Simulation summary

Q: What does LDA give for silicon-doped wurtzite Al0.67Sc0.33N (12.5% of the cation sites) with 4.17% compensating cation vacancies (relaxed lattice parameters and positions (zero stress), one Al24Sc16Si6N48 SQS, no configurational averaging)?
A: The static dielectric tensor component ε11 = ε22 at constant strain (3 ∥ c) is 10.25 and the κ33 (static, fixed strain) is 13.47.

Q: What does RPA on r²SCAN's orbitals give for Li interstitial in a-Si3N4 (q = +1, mean over supercells) (remark: not checked against measurements; a learned potential made the glass; the guest binds to a flaw of the glass in some cells; from 1 of 4 cells)?
A: The Em − Em(r2SCAN) for migration 10 Å from the lowest site is -0.01 eV.

Task: estimate the r2SCAN result for an In atom (bonded to 5 O at 2.06 to 2.34 Å) in non-crystalline InGaZnO4 (pristine structure from quench run 1) (remark: such values missed their lab check, which had only other elements; a learned potential made the glass).
Answer: C_Q (e²qQ/h) of ¹¹⁵In 248 MHz and electric field gradient asymmetry parameter 0.34

Task: estimate the scalar-relativistic r²SCAN result for an isolated system of one neutral iron atom and one neutral germanium atom (energies in the center-of-mass system, classical scattering by the repulsive branch of the lowest state identified) (remark: not checked against measurements).
Answer: cross section for momentum transfer at an energy of 100 eV 3.59 Å², cross section for momentum transfer at an energy of 300 eV 2.24 Å², cross section for momentum transfer at an energy of 1000 eV 1.17 Å² and cross section for momentum transfer at an energy of 3000 eV 0.594 Å²

Q: What does harmonic transition-state theory on r²SCAN+rVV10//rev-vdW-DF2 give for the reaction Ru(acac)2(CO)2* → Ru(acac)(CO)2* + acac* on Ru(0001) precovered with 7.5 H per nm² (1.59 nm² cell, acac: acetylacetonate) (remark: the same calculation in rev-vdW-DF2 missed its lab check on clean surfaces' barriers; any barrier to entering the layer is left out; the saddle is mainly another motion than the bond's breaking; may be too fast, as any rise to the separated fragments isn't counted)?
A: The log10 of the reactive sticking probability at 300 °C, assuming no blocking by the layer is 0.0.

Q: What does RPBE//rev-vdW-DF2 give for SiH3Br adsorbed on Mo(111) (remark: the same calculation in rev-vdW-DF2 missed its lab check)?
A: The adsorption energy (negative values indicate binding) is -1.27 eV and the formation energy (gas-phase references: SiH4, HBr, H2) is -1.95 eV.

Task: estimate the RPBE + defect scattering theory result for off-center H on Si's site in Ni2Si (Pnma) (remark: not checked against measurements).
Answer: orientationally averaged specific residual resistivity (dilute limit) 15.4 μΩ cm per at.%

Task: estimate the r²SCAN+rVV10 result for a polar Pca2_1 Hf0.5Zr0.5O2(001) slab between the (110) faces of two molybdenum electrodes shorted together (6 cation planes thick, ordered alloy, bcc Mo strained to fit the film, abrupt single-domain model, polarization counted from cubic fluorite, at the interface that the polarization points toward) (remark: not checked against measurements; the film reconstructed here).
Answer: surface density of contacts between the film's Zr and the electrode's Mo 13.9 per nm², minimum distance between Zr in the film and Mo in the electrode 2.80 Å and average contact length d_avg from zirconium in the film to molybdenum in the electrode 3.18 Å

Q: What does ωB97M-V//ωB97X-D3(BJ) give for the gas-phase ion-pair formation e⁻ + c-C5F10 → C5F9⁺ (SMILES F[C]1C(F)(F)C(F)(F)C(F)(F)C1(F)F) + F⁻ + e⁻ (parent molecule: decafluorocyclopentane) (remark: not checked against measurements)?
A: The Eth (thermochemical, 0 K) is 11.47 eV.

Task: estimate the B3LYP-D4/C-PCM result for the intermediate in the aqueous cleavage of the Ga-N bond of Ga(OH)2(H2O)-NHGa(OH)2(H2O) (a cluster model of GaN) by HF (3 further explicit waters, etchant at 1 mol/L, a path on which the metal first binds the new group; at this point: with the bond whole and a new group other than water on the metal).
Answer: Ga(central)–N(leaving) bond length 1.971 Å, length of the new Ga-F bond 1.906 Å and angle θ between the newly formed bond and the bond to the leaving group (LG) 94 degrees

Task: estimate the r²SCAN+rVV10 result for P21/c HfO2 with 6.25% of the cations replaced by Ni, charge-balanced by O vacancies at 3.12% site concentration (relaxed lattice parameters and positions (zero stress), one Hf30Ni2O62 SQS, no configurational averaging) (remark: not checked against measurements).
Answer: polycrystalline bulk modulus in the Hill approximation 199 GPa and Hill-averaged shear modulus 96 GPa

Q: What does r²SCAN + Boltzmann transport with a constant mean free path give for hexagonal IrSnZr (P-62m) (structure optimized with r2SCAN) (remark: not checked against measurements)?
A: The transverse ordinary magnetoresistance Δρ/ρ0 (three-axis mean, B × mean free path = 100 T·nm) is 0.60 %, the transverse ordinary magnetoresistance Δρ/ρ0 (three-axis mean, B × mean free path = 1000 T·nm) is 42 %, the longitudinal orbital magnetoresistance Δρ/ρ at Bℓ = 100 T nm, averaged over three axes is 0.20 % and the longitudinal orbital magnetoresistance Δρ/ρ at Bℓ = 1000 T nm, averaged over three axes is 7.2 %.